| Compound | System | Functional | Remark | Isotropic hyperfine parameter a for ²⁷Al [MHz] | ²⁷Al dipolar hyperfine coupling b (A∥ = a_iso + 2b) [MHz] |
|---|---|---|---|---|---|
| w-aluminum nitride | nickel incorporated on the aluminum sublattice (Ni_{Al}), charge 0, spin 3/2, about C3v symmetry, nucleus: Al with 4 N at 1.89 to 1.90 Å, 3.07 Å from the atom with the most spin, mean of 3 alike | DD-PBE0 on HSE06 geometries | the isotropic part lacks core polarization | 0.50 | 0.63 |
| alpha-alumina | tantalum interstitial (Ta_{i}), charge 0, spin 1/2, about C1 symmetry, nucleus: Al with 5 O at 1.84 to 2.09 Å, 2.58 Å from the atom with the most spin | HSE06 | the isotropic part lacks core polarization | -86.8 | -1.46 |